Computed values

G0W0@ωB97X-D3(BJ)//ωB97X-D3(BJ) run on gaseous CoCl2(tmeda), name: dichloro(tetramethylethylenediamine)cobalt (remark: not checked against measurements) finished: binding energy of occupied level 13 (counted from the highest, with levels of like energy grouped) = 10.8 eV, binding energy of occupied level 14 (counted from the highest, with levels of like energy grouped) = 10.8 eV, binding energy of occupied level 15 (counted from the highest, with levels of like energy grouped) = 11.6 eV, binding energy of occupied level 16 (counted from the highest, with levels of like energy grouped) = 11.8 eV, binding energy of occupied level 17 (counted from the highest, with levels of like energy grouped) = 11.9 eV, binding energy of occupied level 18 (counted from the highest, with levels of like energy grouped) = 11.9 eV
harmonic transition-state theory on r²SCAN+rVV10//rev-vdW-DF2 run on surface reaction SiH3Cl_ad → SiH3_ad + Cl_ad on Si-terminated MoSi2(112) (tetragonal phase) in the presence of 6.5 coadsorbed Br per nm², 1.24 nm² of surface per periodic cell (remark: the same calculation in rev-vdW-DF2 missed its lab check on clean surfaces' barriers; the layer has a lower arrangement that the search missed; the barrier may be too high, as the path starts above the reactants' lowest state; the surface itself rearranges; the layer rearranges into a higher form than its reference, and a lower one may exist) finished: log10 of the reaction probability per collision from the gas (300 °C, if the layer doesn't block it) = -20.0
rev-vdW-DF2 run on Nb_6 adsorbed on pristine β-Si3N4(0001), lowest-energy isomer identified, without surface reaction (remark: the same calculation in r2SCAN+rVV10 missed its lab check; an atom lies within the surface; the program warned about an electronic state; the surface is metastable, as it has a lower form) finished: binding energy per atom against free atoms (positive if bound) = 6.93 eV
ωB97X-D3(BJ) run on the gas-phase silylation Mo(CH2CHCH2)Cp(CO)2 + Si2Cl6 → Mo(SiCl3)Cp(CO)2 + SiCl3CH2CHCH2 finished: Mo-C distance (reacting bond in the first reactant) = 2.20 Å, Mo-C Mayer bond order (reacting bond in the first reactant) = 1.98, Hirshfeld charge on the Mo in the first reactant = 0.38 e, Si-Si distance (reacting bond in the second reactant) = 2.31 Å, Si-Si Mayer bond order (reacting bond in the second reactant) = 0.90, Hirshfeld charge on the Si at the reaction site in the second reactant = 0.24 e
HSE06 run on an O vacancy near the interface of amorphous La2O3 on amorphous HfO2, 1.3 Å into the amorphous HfO2 from interface 1, at a site bonded to 3 Hf + 1 La (remark: one site in one model; a metastable level; the glass itself may hold the carrier; not converged with the cell's size; this method missed its lab check) finished: transition level above valence band of amorphous La2O3 (-1/-2) = 4.14 eV, transition level below conduction band of amorphous La2O3 (-1/-2) = 0.59 eV, transition level above valence band of amorphous HfO2 (-1/-2) = 4.82 eV, transition level below conduction band of amorphous HfO2 (-1/-2) = 0.74 eV
DD-RSH-CAM run on GaAl3P4 (gallium aluminum phosphide) (space group P-43m, No. 215), Ir incorporated on the Al sublattice, alloy with ordered site occupancies finished: zero phonon line (electron capture at charge +1) = 1.48 eV, relaxation energy (electron capture at charge +1) = 0.20 eV, mean phonon energy (electron capture at charge +1) = 35 meV, lower bound on the Huang Rhys factor (electron capture at charge +1) = 5.6, classical barrier to nonradiative capture (electron capture at charge +1) = 2.12 eV, emission peak if radiative (electron capture at charge +1) = 1.29 eV
RPBE run on 3-atom Co cluster on bare C54-TiSi2(001), lowest-energy configuration found, surface reaction allowed (remark: the same calculation in r2SCAN+rVV10 missed its lab check; may include a change of the surface itself; it reacts with the surface, and a lower structure may well be missing; the thin slab distorts; the surface is metastable, as it has a lower form) finished: binding energy per atom against isolated adatoms (positive if bound) = 0.25 eV, energy per atom relative to the bulk metal = -0.55 eV, binding energy per atom against free atoms (positive if bound) = 4.91 eV
LC-ωPBE-D3(BJ)/SMD//B3LYP-D4 run on Ge–H oxidation in GeH(SiH3)2–H (SiGe model cluster) by HO2⁻(aq), 3 additional explicit water molecules, 1 M etchant, single-step oxidation (remark: this method missed its lab check) finished: Gibbs energy of the reactant complex relative to the separated reactants (25 °C) = 20.0 kJ/mol, Gibbs energy of the transition state relative to the separated reactants (Ge-O forms, H-O forms, Ge-H breaks, O-O breaks and H transfer, 25 °C) = 153.7 kJ/mol, Gibbs energy of the product complex relative to the separated reactants (25 °C) = -333.4 kJ/mol
r2SCAN run on amorphous InGaZnO_x (In/Ga/Zn molar ratio 5/1/3), O atom (bonded to 3 In and 1 Zn; to 2 In and 1 Zn without the defect; 2.75 Å from the defect) at an O vacancy with one H 3.7 Å away (charge +1; as H on metal; the missing O was bonded to 3 In and 1 Zn; the metals nearest to the vacant site are Zn at 1.6 Å, In at 2.1 Å, In at 2.6 Å, Zn at 3.0 Å and In at 3.0 Å) (remark: not checked against measurements; a learned potential made the glass; without the cell's charged background, about 0.2 eV higher per unit of positive charge; with the core hole its sign may differ) finished: initial-state O 1s binding-energy shift (relative to its element's mean in the defect-free film) = 0.51 eV, initial-state O 1s binding-energy shift (relative to the same atom without the defect) = 0.58 eV
r²SCAN+rVV10 run on unpassivated surface of amorphous InGaZnO4, etch step F2(g) → F (on 1 O) + F (on 2 Zn) (F2 breaking its F-F bond), computational cell spanning 1.16 nm² in the surface plane (remark: a lower product lies off this path; one patch of a glass that a learned potential made) finished: zero-point correction to the reaction energy (from the separated reactants to the product) = 0.03 eV
TASK on r²SCAN geometries run on heavily doped Ge (Fd-3m) with Cd substituting for 1.56% of the host atoms (6.8×10²⁰ cm⁻³), periodically repeated neutral dopants, lattice constants fixed at the undoped r2SCAN values, no SOC, L-point conduction band edge (remark: the same calculation in HSE06 missed its lab check) finished: rise of the absorption edge (undoped host with as many holes in rigid bands) = 0.974 eV, optical effective mass (undoped host with as many holes in rigid bands) = 0.297 m_e, unscreened plasma energy (undoped host with as many holes in rigid bands) = 2.52 eV
DD-PBE0 on HSE06 geometries run on B1 MgO, Mg vacancy complexed with Ti incorporated on the Mg sublattice, charge -2, spin 1, about C2v symmetry, nucleus: O with 5 Mg at 2.07 to 2.13 Å and 1 Ti at 2.21 Å, 2.21 Å from the atom with the most spin, mean of 2 alike finished: isotropic ¹⁷O hyperfine coupling a = 1.10 MHz, axial ¹⁷O hyperfine coupling b (A∥ = a + 2b) = -1.47 MHz, quadrupole coupling eQVzz/h of ¹⁷O = -0.32 MHz, net spin on the atom (in its Voronoi cell) = 0.028 electrons
r2SCAN run on one fluorine atom introduced into the amorphous Hf41Si11N48 structure, in one cell, at the highest saddle of the easiest endless path, with nearby atoms Hf 2.04, Hf 2.20, Hf 2.27, N 2.31 Å away (remark: a learned potential made the glass; no mode is imaginary here, as the unstable one also moves the host) finished: vibrational frequency of F in the fixed host (lowest of three modes) = 169 cm⁻¹, vibrational frequency of F in the fixed host (middle of three modes) = 361 cm⁻¹, vibrational frequency of F in the fixed host (highest of three modes) = 561 cm⁻¹
rev-vdW-DF2 run on hydrogen interstitial in the subsurface region of Pd(111), least strongly bound atom of the H adlayer (15.1 nm⁻², 9 per cell), lowest-energy site at a depth of up to 2.15 Å, other adatoms remaining on the surface finished: largest displacement of a host atom (in the cell, from all its H atoms together) = 0.10 Å, strain energy of the host lattice (in the cell, from all its H atoms together) = 0.12 eV
rev-vdW-DF2 run on one Ir solute atom at a substitutional site 1.9 Å under the FM Co(0001) surface (remark: this method missed its lab check on pure metals) finished: substitution energy (Ir taken from solid Ir, Co returned to ferromagnetic solid Co) = 0.32 eV, segregation energy (from the like site 4.0 Å deep, negative if this site is favored) = 0.13 eV
harmonic transition-state theory on RPBE//rev-vdW-DF2 run on AlH(CH3)2* → Al(CH3)2* + H* on Br-precovered, Al-terminated Al3Ti(110) (8.6 Br/nm²), 1.4 nm² of surface per periodic cell (remark: the surface itself rearranges; the layer rearranges into a lower form than its reference; an adsorbed state may be short-lived; the layer has a lower arrangement that the search missed; counts from the reactant's rearranged layer; may include a further rebuilding of the surface; a lower path, on which other bonds change too, may exist) finished: log10 of the forward rate constant in s⁻¹ (200 °C) = 9.7, log10 of the forward rate constant in s⁻¹ (300 °C) = 10.2, log10 of the forward rate constant in s⁻¹ (400 °C) = 10.6
ωB97M-V//r²SCAN+rVV10 run on PH3 adsorbed on diamond(111), with one H on each top C atom, coverage 1.14 per nm², intact (remark: not checked against measurements) finished: adsorption energy (negative if bound) = -0.20 eV
PBEsol ΔSCF on r²SCAN+rVV10 geometries run on adsorbate-free CoSi2(111) cut to expose an intact Si-Co-Si sandwich layer, F atom (bonded to Mo; 3.0 Å above the adsorbate-free surface's top heavy atom) of intact adsorbed MoF6, areal coverage of 0.91 per square nanometer (remark: not checked against measurements; partly dissociated, with a bond stretched by over 18%; at best metastable, as a reacted form is lower) finished: core-level F 1s binding-energy shift (relative to F bonded to Mo in gaseous MoF6, after adding the adsorbate-free surface's work function) = -4.00 eV
r²SCAN with semicore states run on amorphous In-Zn-O with In:Zn = 1:2, In atom (bonded to 6 O at 2.15 to 2.28 Å), quenched sample no. 5, free of defects (remark: such values missed their lab check, which had only other elements; a learned potential made the glass) finished: quadrupole coupling C_Q of ¹¹⁵In = -52 MHz
PBEsol ΔSCF on r²SCAN+rVV10 geometries run on pristine Si0.5Ge0.5(100) with buckled dimers in a p(2×2) arrangement, surface Si atom (bonded to 2 Si and Ge, and to Cl of the adsorbate; 0.7 Å below the adsorbate-free surface's top heavy atom) beside intact adsorbed HfCl4, areal coverage of 0.82 per square nanometer (remark: its lab check passed, but had no case like this; one random arrangement of the alloy) finished: core-level Si 2p3/2 binding energy (from the vacuum level of the adsorbate-free surface, calibrated to one measured line) = 104.89 eV, core-level Si 2p3/2 binding-energy shift (relative to the substrate's own line) = 0.60 eV
B3LYP-D4/C-PCM run on first transition state in the aqueous cleavage of the Si-Si bond of SiF3-SiH2CH3 (a cluster model of carbon-doped silicon) by water, 3 further explicit waters, in pure water, associative path; at this point: Si-O forms finished: Si-Si distance (bond to the leaving group) = 2.335 Å, magnitude of the imaginary frequency = 123 cm-1, Si-O distance (forming bond) = 2.244 Å, angle between the forming bond and the bond to the leaving group = 81 degrees
RPBE run on Fe 5-atom cluster supported on TiN(111) with a complete O layer occupying the next layer of N sites, lowest-energy isomer identified, without surface reaction (remark: the same calculation in r2SCAN+rVV10 missed its lab check; a larger cell may hold a lower, longer shape; rests on an intact structure that is metastable against reacting with the surface; an idealized termination) finished: energy to split into adsorbed clusters of 3 and 2 atoms = 1.50 eV
HSE06-D3(BJ)//r²SCAN+rVV10 run on bare bixbyite Y2O3(111), reaction YCl3(THF)2* + 3 H* (on O) → Y vacancy holding 3 H + YCl3(THF)2(g) at a top Y atom (originally bonded to 5 O), 1.94 nm² cell (remark: not checked against measurements; a state may be metastable) finished: desorption energy of the etch product = 6.17 eV
HSE06 at r²SCAN's lattice run on 4H-SiC, Sc incorporated on the Si sublattice complexed with Cl incorporated on the C sublattice, 4H polytype, charge -2, C1 symmetry, atom: the defect's Cl, with 3 Si and 1 Sc as neighbours finished: single-atom (Einstein) wavenumber (stiffest axis, with all other atoms held) = 364 cm-1